Calculated properties

PBE+D3 run on GaAlCu₂O₄ (P312) finished: electron effective mass = 0.56 m0
r²SCAN run on TiBa₂SiO₆ (Fm3̄m) (remark: doubtful) finished: electron effective mass = 1.34 m0
GGA-PBEsol run on PbCdSSe (R3m) finished: electron effective mass = 0.21 m0
GLLB-SC run on Al₅InSb₆ (P31m) (remark: doubtful) finished: electron effective mass = 0.16 m0
GGA-PBEsol run on ordered Ge₀.₅Si₀.₅O₂ (P2₁), -1.6% biaxial strain in the (001) plane finished: electron effective mass = 0.55 m0
GGA-PBE run on Na₂CO₃ (C2/m), +1% biaxial strain in the (010) plane finished: electron effective mass = 0.61 m0
rev-vdW-DF2 run on MoW₃Se₆Te₂ (P3m1), -1.5% biaxial strain in the (0001) plane finished: electron effective mass = 0.48 m0
r²SCAN run on ordered Hf₀.₄Zr₀.₆O₂ (C2/m), +3% shear strain between [001] and [010] finished: electron effective mass = 0.94 m0
GLLB-SC run on Zn₂Cd₃Mg₃S₈ (C2/m) (remark: doubtful) finished: electron effective mass = 0.31 m0
GGA-PBE run on BaLiB₃S₆ (Cc), +3% biaxial strain in the (001) plane, other dimensions held (remark: doubtful) finished: electron effective mass = 1.71 m0
GLLB-SC run on ordered Si₀.₅Ge₂.₅N₄ (Pm), +0.75% shear strain between [010] and [001] finished: electron effective mass = 0.29 m0
GLLB-SC run on wurtzite BN, +2.4% uniaxial strain along [1-100], other dimensions held finished: electron effective mass = 0.43 m0
GGA-PBE run on Hg₃Cu₆As₄S₁₂ (R3) (remark: doubtful: the gap is so narrow that the bands may be inverted) finished: electron effective mass = 0.08 m0
GGA-PBE run on Al₄ZnMgO₈ (Cm), -1.5% biaxial strain in the (001) plane finished: electron effective mass = 0.35 m0
GGA-PBEsol run on AlIn₂P₂As (I4̄m2) finished: electron effective mass = 0.08 m0
mBJ run on Li4GeCO6 (C2), at 4 GPa finished: electron effective mass = 2.04 m0